When SiMe3(OMe) adsorbed on α-cristobalite SiO2(101) with 2.4 OSiMe3 and 2.4 OH per nm² (molecularly adsorbed at 0.61 per nm²) is calculated with rev-vdW-DF2//r2SCAN+rVV10 (remark: not checked against measurements; distant slab atoms move, so it may depend on the cell's size; one of several forms of this termination), the adsorption energy E_ads (negative = exothermic) is -0.57 eV.